DFT results

r2SCAN run on Mn5SiB2 (#140), Au as a dilute alloying solute (remark: it replaces Si; with a chemical potential of -1.13 eV for the replaced atom) finished: heat of solution from its element = 1.84 eV
r2SCAN run on L10 NiPt (P4/mmm), dilute Sn solute (remark: it replaces Ni; with a chemical potential of -0.16 eV for the replaced atom) finished: heat of solution from its element = -0.64 eV